## gaseous GeH3(OSiMe3)⁻, doublet, anion of: (trimethylsiloxy)germane
ωB97X-D3(BJ) results
remark: the ion is at best metastable
largest H-Ge-O angle: 162 degrees